TmH2 (thulium dihydride) in Fm-3m by r2SCAN (remark: 4f moments left out) => magnetic moment 0.00 Bohr magnetons per atom